First-principles data

Within hybrid DFT (HSE06), tetragonal Pt3Ni5Si4 in No. 121 is found to have an energy of formation of -0.59 eV/atom.
Within DFT (PBEsol), monoclinic Pd5Pt2Fe2 in No. 12 is found to have an energy of formation of -0.10 eV/atom.
orthorhombic Au3AgMg6Ba in No. 38 was studied in vdW-DF3-opt1 (remark: doubtful: it includes the strain energy of another functional's geometry), where its energy of formation equals -0.50 eV/atom.
tetragonal NiScMg in No. 123 was studied in hybrid DFT (HSE06) (remark: doubtful: it includes the strain energy of another functional's geometry), where its energy of formation equals -0.26 eV/atom.